Calculated properties

Q: What does r²SCAN give for an O atom (bonded to 2 Ga and 1 Zn; 3.57 Å from the defect) at interstitial H (charge +1; as a hydroxyl; nearest metals Zn at 2.3 Å, Zn at 2.5 Å, Ga at 2.5 Å, In at 2.9 Å and Ga at 3.0 Å) in amorphous In-Ga-Zn oxide (In:Ga:Zn = 1:1:2) (remark: such values missed their lab check; a learned potential made the glass)?
A: The quadrupole coupling C_Q of ¹⁷O is 4.82 MHz and the field-gradient asymmetry η is 0.27.

Q: What does rev-vdW-DF2 give for adsorbed WF₆ on W(110) (remark: an adsorbed state has a lower form, perhaps behind a barrier; some starts fell apart, so it may be short-lived)?
A: The zero-point energy change on adsorption is -0.03 eV, the net Bader charge on the adsorbate is -0.94 e, the work function change on adsorption (one adsorbate per 1.14 nm²) is 0.35 eV and the highest harmonic wavenumber of the adsorbate is 675 cm-1.

Q: What does ωB97M-V//ωB97X-D3(BJ) give for gas-phase WF₄Cl₂ fragmenting into WF₄Cl and atomic chlorine (remark: not checked against measurements)?
A: The bond dissociation energy at 0 K is 2.75 eV.

Task: estimate the ωB97X-D3(BJ) result for gaseous Ru(Me-amd)2(CO)2⁻ (doublet, anion of: dicarbonylbis(N,N'-dimethylacetamidinato)ruthenium).
Answer: Hirshfeld charge on the Ru atom 0.37 e, Hirshfeld charge on each N,N'-dimethylacetamidinato ligand -0.47 e, Hirshfeld charge on each carbonyl ligand -0.22 e, Hirshfeld spin population on the Ru atom 0.86, Hirshfeld spin population on each N,N'-dimethylacetamidinato ligand 0.08 and Hirshfeld spin population on each carbonyl ligand -0.02